## WTaAl2 (Cmmm)
rev-vdW-DF2 results
remark: doubtful: it includes the strain energy of another functional's geometry
formation energy: -0.05 eV/atom

## NbRuSi (P4/nmm, #129)
DFT (PBEsol) results
formation energy: -0.58 eV/atom

## Mg6AlSn (P4/mmm)
r2SCAN meta-GGA results
formation energy: -0.06 eV/atom

## Ba$_{2}$Sc$_{2}$O$_{5}$ (C2/m, #12)
r2SCAN+D3(BJ) results
formation energy: -3.43 eV/atom

## SnS2 (Pa-3)
HSE06 hybrid DFT results
formation energy: -0.15 eV/atom
measured: SnS2 (P-3m1): formation enthalpy -153.6 kJ/mol (298 K)

## AuAlSeS (Pma2, #28)
PET-OMat-S+D3(BJ) (machine-learned potential) results
formation energy: -0.62 eV/atom

## ordered Mo$_{0.5}$W$_{0.5}$Si$_{2}$ (Cmmm, #65)
r2SCAN+SOC results
formation energy: -0.38 eV/atom

## CdV$_{2}$Te$_{4}$ (C2/m, #12)
DFT-LDA results
remark: doubtful: it includes the strain energy of another functional's geometry
formation energy: -0.17 eV/atom

## Sr4NiAu (P4/mmm)
HSE06 hybrid DFT results
formation energy: -0.16 eV/atom

## In2Ga2AsP3 (Pm)
DFT (PBEsol) results
formation energy: -0.27 eV/atom

## Hf$_{3}$SnS$_{8}$ (P2, #3)
HSE06 hybrid DFT results
remark: doubtful: it includes the strain energy of another functional's geometry
formation energy: -1.28 eV/atom

## TiAg$_{2}$ (P4/nmm, #129)
OFR2 results
formation energy: -0.03 eV/atom

## SrCo$_{2}$As$_{2}$ (I4/mmm, #139)
DFT (PBEsol) results
formation energy: -0.65 eV/atom

## CaScPO (Pmma, #51)
HSE06 hybrid DFT results
formation energy: -2.28 eV/atom

## WGe$_{2}$ (I4/mmm, #139)
mBEEF results
formation energy: 0.03 eV/atom

## CuAgGa2Br8 (C2)
PBEsol+D3(BJ) results
formation energy: -0.86 eV/atom